## Ti-doped t-Hf0.5Zr0.5O2 (P42/nmc, 12.5% Ti on cation sites), in-plane cell vectors of the polar phase's (111) plane scaled by +2% biaxial strain, own orientation of lowest energy, one special quasi-random Hf14Zr14Ti4O64 cell
r2SCAN+rVV10 results
remark: the tetragonal cell is distorted, and is tetragonal only on average
cell volume normalized per cation site: 33.62 Å³
in-plane film stress, averaged over the two in-plane directions (tensile > 0): 0.8 GPa

## baddeleyite (zirconium(IV) oxide), lithium-on-zirconium substitution, charge -1, atom: Li with 5 O at 1.96 to 2.32 Å, part of the defect
HSE06 ΔSCF on r2SCAN geometries results
remark: such values missed their lab check, which had only other elements
Li 1s core-level shift with respect to Li_Zr in the -3 charge state: 0.40 eV

## osmium (Os) [P63/mmc], shear plane (0001), shear direction [1-100], remaining stresses zero
RPBE results
τ_true(γ = 12.6%): 22.2 GPa
τ_true(γ = 13.1%): 22.1 GPa
τ_true(γ = 13.5%): 21.8 GPa
τ_true(γ = 14%): 21.2 GPa
τ_true(γ = 17.5%): 10.0 GPa

## bare Co(0001), Ge atom (bonded to 4 Co of the surface) of reacted GeCl4 (split into Ge (on Co) and 4 × Cl (on Co)), coverage 1.19 per nm²
PBEsol ΔSCF on r2SCAN+rVV10 geometries results
remark: its lab check passed, but had no case like this; a 3p hole stands in for the 3d one; other products may be lower
binding energy of the Ge 3d5/2 photoemission line (zero at the Fermi level, calibrated using one measured line): 28.67 eV